First-principles data

PET-MAD-S 1.6 (machine-learned potential) run on Mg1 N2 Zr1 (R-3m) finished: volume = 11 Å³/atom
GGA-PBEsol run on Na2LiBi (P63/mmc) finished: density = 4.038 g/cm³, mean distance to the nearest neighbour = 3.061 Å, lattice constant a = 5.048 Å, lattice constant c = 9.761 Å, mean distance from the Bi site to its 11 nearest neighbours = 3.205 Å
HSE run on Fe1 Ru1 Sc2 (P4/mmm) finished: density of states within about 0.2 eV of the Fermi level = 0.302 states/eV per atom, spin polarisation near the Fermi level = 40.88 %, largest spin moment on one atom = 3.054 μB
HSE12s run on In5 Zn1 (C2/m) (remark: doubtful: it relaxed to a cell whose proportions differ from the given one's by over 8%) finished: density of states within about 0.2 eV of the Fermi level = 0.347 states/eV per atom